crystal	system	method	remark	ETS − EIS, with the reactants adsorbed separately as the initial state [eV]
conversion of adsorbed MoF6 and adsorbed aluminum into adsorbed MoF5 and adsorbed AlF on Mo(110)	-	r2SCAN+rVV10//rev-vdW-DF2	the same calculation in rev-vdW-DF2 missed its lab check; an adsorbed state has a lower form, perhaps behind a barrier; the barrier may be too low, as DFT didn't follow the whole path	0.28
reaction Ru(cymene)(chd)* + O* → Ru(cyclo[C(CH(CH2)(CH3))CHCHC(CH3)CHCH])(chd)* + OH* on Ru(10-15) precovered with 5.9 O per nm²	1.69 nm² cell, chd: 1,3-cyclohexadiene, cymene: p-cymene	optB88-vdW//rev-vdW-DF2	the same calculation in rev-vdW-DF2 missed its lab check on clean surfaces' barriers; the layer rearranges into a higher form than its reference, and a lower one may exist; an adsorbed state may be short-lived; it may split as it lands; the search may have missed a lower arrangement of the layer	1.35